Calculated properties

When Ir3 Mg1 (Cmmm, No. 65) is calculated with r2SCAN, the permittivity at 633 nm (ε1) is -21 and the permittivity at 633 nm (ε2) is 25.
We ran r²SCAN+U+rVV10 on Br4 Fe1 Rb1 (P2_1/m, No. 11) and found that its nearest neighbours (Fe–Br) is 2.35 Å and its nearest neighbours (Rb–Br) is 3.46 Å.
We ran r2SCAN on N2 Sr1 V1 (P2_1/c, No. 14) and found that its energy above hull is 77 meV/atom, its cohesive energy is 5.29 eV/atom and its density is 4.63 g/cm³.
We ran r2SCAN on the 99Ru Mössbauer spectrum of Mg8 Pt2 Ru1 (Immm, No. 71) and found that its isomer shift against Ru metal (Ru) is -0.43 mm/s, its quadrupole coupling (Ru) is -0.43 mm/s, its field gradient Vzz (Ru) is -5.56 ×10²¹ V/m² and its field gradient's asymmetry (Ru) is 0.31.
We ran HSE06 on LiSr3BiO6 (C2/c) and found that its theoretical band gap is 3.7 eV.
We ran r2SCAN on Au2 Ti5 V1 (P-4m2, No. 115) and found that its volume is 16 Å³/atom.
We ran r2SCAN on In3 Mg6 Ni1 (Pnnm, No. 58) and found that its absorption of a small sphere in water (400 to 700 nm) is 9.5 μm²/μm³ and its absorption of a small sphere in water (700 to 1350 nm) is 2.5 μm²/μm³.
When Cu1 La1 O3 (P2_1/c, No. 14) is calculated with r²SCAN with spin–orbit coupling, the valence spin splitting is 0.00 meV, the valence spin splitting coefficient α is 0.00 eV Å, the conduction spin splitting is 0.00 meV and the conduction spin splitting coefficient α is 0.00 eV Å.
We ran r2SCAN on Al3 Pt4 Y1 (R-3m, No. 166) and found that its states at the Fermi level per eV per atom of its element (Y 4d) is 0.36, its states at the Fermi level per eV per atom of its element (Pt 5d) is 0.11 and its states at the Fermi level per eV per atom of its element (Al 3p) is 0.19.
We ran r²SCAN+U on Cl2 Co3 O10 Se4 (C2/m, No. 12) and found that its other spins edge below the valence band top is 0.09 eV and its other spins edge above the conduction band bottom is 0.03 eV.
When Ca(OH)Br (calcium hydroxybromide) (C2/m, No. 12) is calculated with r²SCAN+rVV10, the energy above hull is 0.0 meV/atom, the cohesive energy is 4.43 eV/atom and the density is 3.21 g/cm³.
When Mn1 O6 Pt1 Sr1 (P312, No. 149) is calculated with r2SCAN, the elastic constant (C11) is 221 GPa, the elastic constant (C12) is 116 GPa, the elastic constant (C13) is 63.2 GPa, the elastic constant (C33) is 112 GPa, the elastic constant (C44) is 40.5 GPa and the elastic constant (C15) is -16.4 GPa.